First-principles data

B2 BeTi was studied in r²SCAN, where its real permittivity ε′ at 633 nm equals 11 and its imaginary dielectric function ε2(633 nm) equals 29.
orthorhombic FeSiTi [#38] was studied in r²SCAN, where its average QTAIM charge of Ti equals 1.38 e, its average QTAIM charge of Fe equals -0.33 e and its average QTAIM charge of Si equals -1.05 e.
Within r²SCAN+rVV10, monoclinic AgCl6RuTl2 [#12] is found to have a shortest Ru–Cl bond length of 2.36 Å, a shortest Ag–Cl bond length of 2.62 Å and a shortest Tl–Cl bond length of 3.17 Å.
tetragonal BCuGdO5Ra [#100] was studied in r²SCAN, where its volume equals 12.8 A^3/atom.
Within r²SCAN, rhombohedral CaGeLa2O6 [#148] is found to have a volume of 13.1 A^3/atom.
Within r²SCAN, tetragonal Rh5SiSn [#123] is found to have an interband part of Im ε(ω) at a photon energy of 3 eV of 17 and an interband part of Im ε(ω) at a photon energy of 5 eV of 7.2.
Within r²SCAN, orthorhombic CuGa2Ru [#67] is found to have an interband part of Im ε(ω) at a photon energy of 0.5 eV of 30, an interband part of Im ε(ω) at a photon energy of 0.75 eV of 41, an interband part of Im ε(ω) at a photon energy of 1 eV of 32, an interband part of Im ε(ω) at a photon energy of 1.25 eV of 14, an interband part of Im ε(ω) at a photon energy of 1.5 eV of 12 and an interband part of Im ε(ω) at a photon energy of 2 eV of 15.
trigonal CaCl6InNp [#163] was studied in r²SCAN+rVV10, where its shortest Ca–Cl bond length equals 2.73 Å, its shortest Np–Cl bond length equals 2.75 Å and its shortest In–Cl bond length equals 3.14 Å.
Within r²SCAN, tetragonal CsNa2O4Sb [#121] is found to have a r²SCAN bandgap excluding SOC of 3.18 eV.
tetragonal Ag2La4N [#139] was studied in r²SCAN, where its shortest La–N bond length equals 2.57 Å and its shortest La–Ag bond length equals 2.98 Å.
UFeAs2 [P4/nmm] was studied in r²SCAN, where its magnetic moment per atom equals 0.00 μB per atom.
Within r²SCAN, monoclinic Al5Fe6V [#12] is found to have a DOS(EF) of 0.43 per eV per atom.